DFT results

Task: estimate the HSE result for Be on C's site in 4H-SiC [P63mc] (on the 2a site with 4 Si neighbours at a mean 1.89 Å, with the pure elements as reservoirs) (remark: not checked against measurements).
Answer: E_form at the VBM (q = -1) 7.50 eV and E_form at the VBM (q = -2) 9.72 eV

Q: What does r²SCAN with HSE06 band edges give for C on O's site in rutile SnO2 [P42/mnm] (in the growth that favours it most, with chemical potentials relative to the elements of 0 eV for C and -2.81 eV for O) (remark: an unsure finite-size correction; not checked against measurements)?
A: The E_form at the VBM (q = +6) is -6.14 eV, the E_form at the VBM (q = +5) is -4.72 eV, the E_form at the VBM (q = +4) is -4.14 eV and the formation energy with the Fermi level at midgap is 1.56 eV.